DFT results

compound; symmetry; functional; result
K2In7; P-3m1; PBEsol with the coupling to phonons; electronic heat capacity coefficient γel 17.96 mJ/(mol K²)
Zr4TcOs3; Im-3m; DFT (r2SCAN); "ρ_calc 12.24 g/cm3; formation energy with respect to competing phases -3 meV atom⁻¹; cohesive energy (E_coh) 7.28 eV atom⁻¹; total DOS at the Fermi energy 0.25 per eV per atom"
NaUVO6; Cmcm; r²SCAN+rVV10; "minimum optical vibrational frequency -40 cm^-1; highest zone-centre vibrational frequency including the LO shift 1035 cm^-1"
strontium nitride chloride; R-3m; hybrid DFT (HSE06); theoretical bandgap 2.92 eV